DFT results

Calculations on neutral aluminum on the gallium site (site 1 of 3) in Ga$_3$AlO$_6$ in R3, No. 146 (40-atom supercell, referenced to the pure elements) with MACE-MPA-0 (machine-learned potential) yield a formation energy of -2.81 eV.